First-principles data

## α-cristobalite SiO2(101) with 4.9 single silanols per nm², band of the umbrella of CH3 bonded to Si (2 modes per cell) at the reacting site after the step O-H* + SiMe3(OMe) → O-SiMe2(OMe)* + CH4, 1.6 nm² cell
r2SCAN+rVV10 results
remark: such values missed their lab check in r2SCAN+rVV10; the product may have lower forms
intensity-weighted band center in the harmonic approximation: 1280 cm⁻¹
vibrational wavenumber in the harmonic approximation with hydrogen exchanged for deuterium: 1018 cm⁻¹